W4S5Se3 (Pm) was studied in GW (G0W0 from PBE), where its computed E_gap equals 1.33 eV.